HSE06-D3(BJ)//r2SCAN+rVV10 predicts that the ligand transfer F* + AlCl(CH3)2 → Cl* + AlF(CH3)2, which hands Cl to a top Hf atom (originally bonded to 5 F and 3 O) on fluorinated m-HfO2(-111), F areal density 18.3 × 10¹⁴ cm⁻² (1.31 nm² cell) (remark: not checked against measurements; the starting site has a lower form; the surface is metastable, as it has a lower form) has an energy of the most strongly bound state found (relative to the separated reactants) of -1.81 eV.
RPBE//r2SCAN+rVV10 predicts that the ligand transfer F* + Al(CH3)3 → CH3* + AlF(CH3)2, which hands CH3 to a top Hf atom (originally bonded to 6 F) on HfF4 in the amorphous phase (1.39 nm² cell) (remark: not checked against measurements; one site of one small amorphous model) has an energy of the most strongly bound state found (relative to the separated reactants) of -0.38 eV and a reaction energy (from the most strongly bound state found to the separated products) of 0.53 eV.
ωB97M-V//r2SCAN+rVV10 predicts that the ligand transfer F* + HI → I* + HF, which hands I to a top La atom (originally bonded to 9 F) on (0001) LaF3 surface (1.33 nm² cell) (remark: not checked against measurements) has an energy of the most strongly bound state found (relative to the separated reactants) of -0.84 eV.
RPBE//r2SCAN+rVV10 gives the ligand transfer F* + Si(CH3)4 → CH3* + SiF(CH3)3, which hands CH3 to a top Ga atom (originally bonded to 3 N and 3 F) on GaN (0001) slab carrying 0.75 F per top Ga (1.40 nm² cell) (remark: not checked against measurements; the polar slab has an unscreened field) an energy of the most strongly bound state found (relative to the separated reactants) of -0.99 eV.
HSE06-D3(BJ)//r2SCAN+rVV10 predicts that the ligand transfer F* + AlCl3 → Cl* + AlFCl2, which hands Cl to a top Al atom (originally bonded to 4 F and 2 O) on AlOF in the amorphous phase (1.39 nm² cell) (remark: not checked against measurements; one site of one small amorphous model; the starting site has a lower form) has an energy of the most strongly bound state found (relative to the separated reactants) of -2.34 eV and a reaction energy (from the most strongly bound state found to the separated products) of 2.38 eV.
HSE06-D3(BJ)//r2SCAN+rVV10 predicts that the ligand transfer F* + Al(CH3)2(OCH3) → OCH3* + AlF(CH3)2, which hands OCH3 to a top Zr atom (originally bonded to 6 F) on β-ZrF4(100) surface (1.54 nm² cell) (remark: not checked against measurements) has an energy of the most strongly bound state found (relative to the separated reactants) of -2.68 eV and a reaction energy (from the most strongly bound state found to the separated products) of 2.00 eV.
r2SCAN+rVV10 gives the ligand transfer F* + SiCl3(CH3) → Cl* + SiFCl2(CH3), which hands Cl to a top Zn atom (originally bonded to 4 F and 1 O) on fluorinated w-ZnO(10-10) (11.9 F/nm²) (1.34 nm² cell) (remark: not checked against measurements; the surface is metastable, as it has a lower form) an energy of the most strongly bound state found (relative to the separated reactants) of -1.73 eV and a reaction energy (from the most strongly bound state found to the separated products) of 0.67 eV.
rev-vdW-DF2//r2SCAN+rVV10 gives the ligand transfer F* + SiBr4 → Br* + SiFBr3, which hands Br to a top Mg atom (originally bonded to 5 F) on MgF2(110) (1.58 nm² cell) (remark: not checked against measurements) an energy of the most strongly bound state found (relative to the separated reactants) of -0.83 eV.